According to ωB97M-V//ωB97X-D3(BJ), the gas-phase dissociation Co(CO)2(NO)(PMe3)⁺ → Co(CO)(NO)(PMe3)⁺ + CO (remark: not checked against measurements; far from the other functionals; spin-contaminated) has an energy change on dissociation at 0 K of 0.85 eV. According to ωB97M-V//ωB97X-D3(BJ), the reaction Fe(OAc)₃⁺(g) → Fe(OAc)₂⁺(g) + OAc(g) (remark: not checked against measurements) has an energy change on dissociation at 0 K of 1.76 eV. According to ωB97M-V//ωB97X-D3(BJ), the gas-phase dissociation Y(iPr-fmd)3⁺ → Y(iPr-fmd)2 + iPr-fmd⁺ (rearranged) (iPr-fmd: N,N'-diisopropylformamidinato) (remark: not checked against measurements) has an energy change on dissociation at 0 K of 4.23 eV. According to ωB97M-V//ωB97X-D3(BJ), the gas-phase dissociation TaCl2(OH)⁻ (rearranged) → TaCl2⁻ + OH (remark: not checked against measurements; a ground state's spin is unsure) has an energy change on dissociation at 0 K of 4.74 eV. At the ωB97M-V//ωB97X-D3(BJ) level, the gas-phase dissociation Ti(OMe)3(OSiMe3)⁺ → Ti(OMe)3⁺ + OSiMe3 (remark: not checked against measurements) shows an energy change on dissociation at 0 K of 2.73 eV. According to ωB97M-V//ωB97X-D3(BJ), the gas-phase dissociation RhCp(CO)(NCMe)⁻ (rearranged) → RhCp(NCMe)⁻ + CO (NCMe: acetonitrile) (remark: not checked against measurements; the ion may have a lower form) has an energy change on dissociation at 0 K of 1.00 eV. According to ωB97M-V//ωB97X-D3(BJ), the gas-phase dissociation MgCp(OtBu)⁻ → MgCp⁻ + OtBu (remark: not checked against measurements; the ion is at best metastable) has an energy change on dissociation at 0 K of 3.13 eV. At the ωB97M-V//ωB97X-D3(BJ) level, the gas-phase dissociation Zr(GeH3)Cl3⁺ (rearranged) → Zr(GeH3)Cl2 + Cl⁺ (remark: not checked against measurements) shows an energy change on dissociation at 0 K of 9.22 eV. According to ωB97M-V//ωB97X-D3(BJ), the gas-phase dissociation W(O)Et4⁺ (rearranged) → WEt4⁺ (rearranged) + O (remark: not checked against measurements) has an energy change on dissociation at 0 K of 5.57 eV. At the ωB97M-V//ωB97X-D3(BJ) level, the gas-phase dissociation MnCp(CO)(SMe2)⁻ (in loosely held pieces) → MnCp(CO)⁻ + Me2S (remark: not checked against measurements; a ground state's spin is unsure; spin-contaminated) shows an energy change on dissociation at 0 K of 0.40 eV. At the ωB97M-V//ωB97X-D3(BJ) level, the gas-phase dissociation Ti(OMe)3(OSiMe3)⁻ → Ti(OMe)3⁻ + OSiMe3 (remark: not checked against measurements) shows an energy change on dissociation at 0 K of 5.27 eV. At the ωB97M-V//ωB97X-D3(BJ) level, the gas-phase dissociation Co(CO)2(NO)(py)⁺ → Co(CO)2(NO)⁺ + pyridine (py: pyridine) (remark: not checked against measurements; spin-contaminated) shows an energy change on dissociation at 0 K of 1.95 eV. At the ωB97M-V//ωB97X-D3(BJ) level, the gas-phase dissociation PdMe2(PMe3)⁺ (rearranged) → PdMe(PMe3)⁺ + CH3 (remark: not checked against measurements) shows an energy change on dissociation at 0 K of 2.34 eV. At the ωB97M-V//ωB97X-D3(BJ) level, the gas-phase dissociation SnCl3(hfac)⁺ → SnCl2(hfac)⁺ + Cl (hfac: hexafluoroacetylacetonato) (remark: not checked against measurements) shows an energy change on dissociation at 0 K of 1.02 eV. According to ωB97M-V//ωB97X-D3(BJ), the gas-phase dissociation Se(NHMe)(NEtMe)⁻ (in loosely held pieces) → Se(NEtMe)⁻ + NHMe (remark: not checked against measurements; the ion is at best metastable) has an energy change on dissociation at 0 K of 0.41 eV. At the ωB97M-V//ωB97X-D3(BJ) level, the gas-phase dissociation Hf(NiPr2)(OMe)3⁻ → Hf(NiPr2)(OMe)2⁻ + OCH3 (remark: not checked against measurements; the ion is at best metastable) shows an energy change on dissociation at 0 K of 4.17 eV. According to ωB97M-V//ωB97X-D3(BJ), the gas-phase dissociation Se(NMe2)⁺ → Se + NMe2⁺ (rearranged) (remark: not checked against measurements) has an energy change on dissociation at 0 K of 0.46 eV. According to ωB97M-V//ωB97X-D3(BJ), the gas-phase dissociation PdF(hfac)⁻ → Pd(hfac)⁻ + F (hfac: hexafluoroacetylacetonato) (remark: not checked against measurements) has an energy change on dissociation at 0 K of 4.63 eV. According to ωB97M-V//ωB97X-D3(BJ), the gas-phase dissociation Cr(CO)5(SMe2)⁺ → Cr(CO)5⁺ + Me2S (remark: not checked against measurements; far from the other functionals; the double hybrid and the other functionals disagree; a ground state's spin is unsure) has an energy change on dissociation at 0 K of 1.91 eV. At the ωB97M-V//ωB97X-D3(BJ) level, the gas-phase dissociation Sn(dmae)2⁻ (rearranged) → Sn(dmae) + dmae⁻ (dmae: 2-dimethylaminoethoxo) (remark: not checked against measurements; the ion is at best metastable) shows an energy change on dissociation at 0 K of 1.98 eV. According to ωB97M-V//ωB97X-D3(BJ), the gas-phase dissociation Zr(NMe2)3(SMe)⁻ → Zr(NMe2)2(SMe) + NMe2⁻ (remark: not checked against measurements) has an energy change on dissociation at 0 K of 3.42 eV. According to ωB97M-V//ωB97X-D3(BJ), the gas-phase dissociation Pd(OH)(hfac)⁺ → Pd(OH) + hfac⁺ (rearranged) (hfac: hexafluoroacetylacetonato) (remark: not checked against measurements) has an energy change on dissociation at 0 K of 3.51 eV. According to ωB97M-V//ωB97X-D3(BJ), the gas-phase dissociation Cr(CO)4(NCMe)⁺ → Cr(CO)4 + MeCN⁺ (NCMe: acetonitrile) (remark: not checked against measurements; far from the other functionals; the double hybrid and the other functionals disagree; a ground state's spin is unsure) has an energy change on dissociation at 0 K of 6.96 eV. According to ωB97M-V//ωB97X-D3(BJ), the gas-phase dissociation TiCl3(dmae)⁺ (rearranged) → TiCl2(dmae) + Cl⁺ (dmae: 2-dimethylaminoethoxo) (remark: not checked against measurements) has an energy change on dissociation at 0 K of 8.06 eV. At the ωB97M-V//ωB97X-D3(BJ) level, the gas-phase dissociation AsH2(SMe)⁺ → AsH2 + SMe⁺ (rearranged) (remark: not checked against measurements) shows an energy change on dissociation at 0 K of 1.67 eV. At the ωB97M-V//ωB97X-D3(BJ) level, the gas-phase dissociation PMe2(SiMe3)⁺ → PMe2⁺ + SiMe3 (remark: not checked against measurements) shows an energy change on dissociation at 0 K of 3.61 eV. According to ωB97M-V//ωB97X-D3(BJ), the gas-phase dissociation Co(acac)(C4H6)⁺ → Co(acac)⁺ + 1,3-C4H6 (acac: acetylacetonato, ligand: butadiene) (remark: not checked against measurements; a ground state's spin is unsure) has an energy change on dissociation at 0 K of 2.00 eV. According to ωB97M-V//ωB97X-D3(BJ), the gas-phase dissociation Mo(CO)(NH3)⁻ → Mo(NH3)⁻ (as loosely held pieces) + CO (remark: not checked against measurements; spin-contaminated) has an energy change on dissociation at 0 K of 1.14 eV. At the ωB97M-V//ωB97X-D3(BJ) level, the gas-phase channel GeH₃(NiPr₂)⁺ → GeH₃ + NiPr₂⁺ (rearranged structure) (remark: not checked against measurements) shows an energy change on dissociation at 0 K of 0.16 eV. According to ωB97M-V//ωB97X-D3(BJ), the gas-phase dissociation Ti(NMe2)4⁺ → Ti(NMe2)3 + NMe2⁺ (rearranged) (remark: not checked against measurements) has an energy change on dissociation at 0 K of 2.20 eV. According to ωB97M-V//ωB97X-D3(BJ), the gas-phase dissociation YH(tBu)2⁻ (rearranged) → YH(tBu) + tBu⁻ (remark: not checked against measurements) has an energy change on dissociation at 0 K of 3.18 eV. At the ωB97M-V//ωB97X-D3(BJ) level, the gas-phase dissociation Mg(iPr)2⁺ → Mg(iPr)⁺ + iPr (remark: not checked against measurements) shows an energy change on dissociation at 0 K of 1.24 eV.